First-principles data

* Te7Se5 (P1, No. 1): HSE06 (remark: doubtful: it includes the strain energy of another functional's geometry) ΔE_mix vs. P3121 Te and P3121 Se 10.19 meV atom⁻¹